ZrY₄ (space group I4/m, no. 87) was studied in r²SCAN+D3(BJ)+SOC, where its electronic density of states near the Fermi level (within about 0.2 eV) equals 1.303 states/eV per atom.
SnPd₂Lu (space group Fm3̄m, no. 225) ([001], [110] shear strain component = +1.5%) was studied in DFT-PBEsol, where its electronic density of states near the Fermi level (within about 0.2 eV) equals 0.435 states/eV per atom, its average vF equals 5.694 10⁵ m/s, its Drude ħω_p (rms average over x, y and z) equals 4.753 eV, its ⟨ρλ⟩ (orientational average) equals 13.69 10⁻¹⁶ Ω m², its strain-induced change in total energy equals 0.577 meV/atom and its σ_shear equals 0.673 GPa.
SnAu (space group Pnma, no. 62) was studied in DFT-HSE06, where its electronic density of states near the Fermi level (within about 0.2 eV) equals 0.400 states/eV per atom.
V2Ni (space group Fmmm) was studied in DFT-HSE06, where its electronic density of states near the Fermi level (within about 0.2 eV) equals 0.671 states/eV per atom, its average vF equals 4.538 10⁵ m/s, its modulus of rigidity (Hill average) equals 67.18 GPa, its Young's modulus E in the Hill approximation equals 182.8 GPa, its polycrystalline Poisson's ratio ν (Hill average) equals 0.360 and its aggregate compressional wave velocity VP equals 6.443 km/s.
AlPtRhMg (space group F4̄3m, no. 216) was studied in OFR2, where its electronic density of states near the Fermi level (within about 0.2 eV) equals 0.466 states/eV per atom and its average vF equals 4.645 10⁵ m/s.
Within DFT-r2SCAN, Sb₂Ga₂PAs₃ (space group Pmm2, no. 25) is found to have an electronic density of states near the Fermi level (within about 0.2 eV) of 0.432 states/eV per atom.
Within DFT-PBEsol, AlCuNiNb (space group F4̄3m, no. 216) is found to have an electronic density of states near the Fermi level (within about 0.2 eV) of 0.582 states/eV per atom, an average vF of 3.801 10⁵ m/s, a modulus of rigidity (Hill average) of 55.45 GPa, a Young's modulus E in the Hill approximation of 151.1 GPa, a C11 of 218.8 GPa and a C12 of 165.7 GPa.
Within DFT-r2SCAN, W₃NiB₄ (space group Cm, no. 8) is found to have an electronic density of states near the Fermi level (within about 0.2 eV) of 0.340 states/eV per atom.
Within DFT-HSE06, NiRh₃Mg₄ (space group R3̄m, no. 166) is found to have an electronic density of states near the Fermi level (within about 0.2 eV) of 0.360 states/eV per atom.
Within rSCAN, Pt₃Ru (space group Pmmm, no. 47) is found to have an electronic density of states near the Fermi level (within about 0.2 eV) of 1.290 states/eV per atom.
B19 PdTi was studied in DFT (LDA), where its electronic density of states near the Fermi level (within about 0.2 eV) equals 1.160 states/eV per atom and its average vF equals 3.012 10⁵ m/s.
W₂VTa (space group Imm2, no. 44) (at the lattice parameters of TaNbW₂) was studied in DFT-PBEsol, where its electronic density of states near the Fermi level (within about 0.2 eV) equals 0.856 states/eV per atom, its average vF equals 4.534 10⁵ m/s, its Drude ħω_p (rms average over x, y and z) equals 6.106 eV and its ⟨ρλ⟩ (orientational average) equals 7.567 10⁻¹⁶ Ω m².
Within rev-vdW-DF2, YNiB2 (space group Amm2) (at 6 GPa) is found to have an electronic density of states near the Fermi level (within about 0.2 eV) of 0.672 states/eV per atom and an average vF of 2.616 10⁵ m/s.
Ni₂PdPtSi₂ (space group P4mm, no. 99) (uniaxial strain ∥ [001]: +1.6%, transverse dimensions constant) was studied in LAK, where its electronic density of states near the Fermi level (within about 0.2 eV) equals 0.180 states/eV per atom, its strain-induced change in total energy equals 4.126 meV/atom and its σ_uniaxial (tensile > 0) equals 5.413 GPa.
OsTi₂ (space group P3̄m1, no. 164) was studied in DFT-r2SCAN, where its electronic density of states near the Fermi level (within about 0.2 eV) equals 0.492 states/eV per atom, its spin polarization near the Fermi level equals 5.27 % and its highest spin magnetic moment among all atomic sites equals 1.289 Bohr magnetons.
Within DFT (LDA), VNb₂HfN₄ (space group P3m1, no. 156) is found to have an electronic density of states near the Fermi level (within about 0.2 eV) of 0.249 states/eV per atom.
Within DFT-HSE06, MnFeB2 (space group Amm2) is found to have an electronic density of states near the Fermi level (within about 0.2 eV) of 0.202 states/eV per atom, a spin polarization near the Fermi level of -5.79 % and a highest spin magnetic moment among all atomic sites of 3.082 Bohr magnetons.
Within optB88-vdW, WMoN₂ (space group P6̄m2, no. 187) is found to have an electronic density of states near the Fermi level (within about 0.2 eV) of 0.689 states/eV per atom and an average vF of 4.625 10⁵ m/s.
Within DFT-PBEsol, CoMoSi (space group P6̄2m, no. 189) (remark: doubtful: the average over energy may be far from the value at the Fermi level itself, and can even change the other way) is found to have an electronic density of states near the Fermi level (within about 0.2 eV) of 1.098 states/eV per atom.
Within DFT-r2SCAN, In4N3Sb (space group R3m) is found to have an electronic density of states near the Fermi level (within about 0.2 eV) of 0.175 states/eV per atom.
Pd₂Si₃ (space group P6₃/mmc, no. 194) was studied in DFT-PBEsol, where its electronic density of states near the Fermi level (within about 0.2 eV) equals 0.271 states/eV per atom.
CrB₃ (space group R3̄m, no. 166) (at the lattice parameters of WB₃) was studied in TM (remark: doubtful: the average over energy may be far from the value at the Fermi level itself, and can even change the other way), where its electronic density of states near the Fermi level (within about 0.2 eV) equals 0.458 states/eV per atom.
HfWRuC (space group P-6m2) (on the lattice of TiWRuC) was studied in DFT-HSE06, where its electronic density of states near the Fermi level (within about 0.2 eV) equals 0.339 states/eV per atom.
CoSi (space group Pnma, no. 62) (uniaxial strain ∥ [010]: +1%, transverse dimensions constant) was studied in DFT-HSE06, where its electronic density of states near the Fermi level (within about 0.2 eV) equals 0.180 states/eV per atom.